Calculated properties

With ωB97M-V//r2SCAN+rVV10, we obtain for the reaction O-GaMe2* + H2O → O-GaMe(OH)* + CH4 (co-reactant's ligand exchange; following O-H* + GaMe3 → O-GaMe2* + CH4; the grafted Ga is bonded to one O and one OH of the surface) on bixbyite In₂O₃(111) ALD starting surface with 3.4 bridging hydroxyls (OH) per nm² (surface supercell of 1.78 nm²) (remark: r2SCAN+rVV10 missed its lab check on barriers; the barrier may be largely the molecule's release from another site) an activation barrier relative to the adsorbed state of 1.40 eV, a transition state energy with respect to the isolated reactants of 0.32 eV, an activation energy of the reverse reaction starting from an intermediate of 1.07 eV and an overall energy barrier including desorption (largest rise from any state to a later one) of 1.51 eV.